With r2SCAN + SOC, we obtain for NaScGe2Cl8 in P-1, no. 2 a VB spin splitting of 0.00 meV, a valence-band spin-splitting coefficient α of 0.00 eV Å, a CB spin splitting of 0.00 meV and a spin-splitting coefficient α for conduction electrons of 0.00 eV Å. With r2SCAN + SOC, we obtain for RbPH in P1, no. 1 a VB spin splitting of 0.00 meV and a CB spin splitting of 1 meV. Calculations on C3H5N9O4 in P21/m, no. 11 with r2SCAN + SOC yield a VB spin splitting of 0.00 meV, a valence-band spin-splitting coefficient α of 0.00 eV Å, a CB spin splitting of 0.00 meV and a spin-splitting coefficient α for conduction electrons of 0.00 eV Å. Calculations on C9H6FeO8 in P-1, no. 2 with r2SCAN + SOC yield a VB spin splitting of 0.00 meV, a valence-band spin-splitting coefficient α of 0.00 eV Å, a CB spin splitting of 0.00 meV and a spin-splitting coefficient α for conduction electrons of 0.00 eV Å.